When Au1 S5 Sb1 Ta1 (space group #12) is calculated with r2SCAN+rVV10, the formation energy per atom is -0.5 eV atom⁻¹.
When Co2 N3 Sc1 Sr2 (space group #26) is calculated with r2SCAN, the formation energy per atom is -0.9 eV atom⁻¹.
When Au1 F6 Hf1 In1 (space group #69) is calculated with r2SCAN, the formation energy per atom is -3.0 eV atom⁻¹.
We ran r2SCAN on In1 Mo2 O6 (space group #12) and found that its formation energy per atom is -2.0 eV atom⁻¹.